First-principles data

* SiO2 on the {0001} faces of 4H-SiC, Si atom (bonded to 3 C at 1.80 to 1.81 Å; 2.4 Å from the defect's centre; 3.6 Å into the 4H-SiC from the interface at the Si face (0001) of 4H-SiC) at a C vacancy (charge +2; 1.3 Å into the 4H-SiC from the interface at the Si face (0001) of 4H-SiC) in a stack: DFT-HSE06 (remark: one small model of the interface; atoms move off their sites) ground-state intrinsic atomic orbital (IAO) charge on the silicon atom 1.17 e